AgMg2AlSe4 (space group I-42m) by r2SCAN+rVV10 → mean electron mass 0.20 m_e
CsSb4F13 (space group I-4) by r²SCAN → mean electron mass 2.10 m_e
TlEr2Cu3S5 (space group Cmcm) by r²SCAN → mean electron mass 1.10 m_e
AgSeCl4 (space group C2/c) by r2SCAN+rVV10 → mean electron mass 0.94 m_e
C16H13N3O (space group Pc) by r2SCAN+rVV10 → mean electron mass 3.40 m_e
ordered ZrI1.5Cl1.5 (space group P-62m) by r2SCAN+rVV10 → mean electron mass 2.00 m_e
cesium trifluorozincate (space group P6_3/mmc) by r²SCAN → mean electron mass 0.51 m_e
AgUI6 (space group P-31m) by r2SCAN+rVV10 → mean electron mass 3.70 m_e
CsGaGeSe3 (space group Cmcm) by r2SCAN+rVV10 → mean electron mass 0.19 m_e
Li4Tb3BiS8 (space group R-3m) by r²SCAN → mean electron mass 0.59 m_e
TlBaPb2Cl8 (space group Pmmm) by r2SCAN+rVV10 → mean electron mass 5.30 m_e
Y2CrO5 (space group Pnma) by r2SCAN+U → mean electron mass 11.00 m_e
C16H21AlClN (space group P-1) by r2SCAN+rVV10 → mean electron mass 5.20 m_e
C6H6N2O (space group P2_1/c) by r2SCAN+rVV10 → mean electron mass 8.40 m_e
Tl(NH3)2Br (space group C2/c) by r2SCAN+rVV10 → mean electron mass 0.84 m_e
Ca2NdBiO6 (space group R3) by r²SCAN → mean electron mass 0.81 m_e